{"compound": "bare W(110) surface", "system": "surface W atom (bonded to 10 W, and to F of the adsorbate; level with the adsorbate-free surface's top heavy atom; one of 8 alike) beside the adsorbed product of the step WF4* → WF3* + F* (earlier: WF6 dissociates at its bond to F, then the fragment gives F to the face), adsorbed at a surface density of 0.88 × 10¹⁴ per cm²", "method": "PBEsol ΔSCF on r2SCAN+rVV10 geometries", "remark": "its lab check passed, but had no case like this; the product may have lower forms", "W 4f7/2 core-level binding energy relative to EF (calibrated against one experimental peak) [eV]": 31.43, "XPS chemical shift of W 4f7/2 from the substrate component [eV]": 0.04}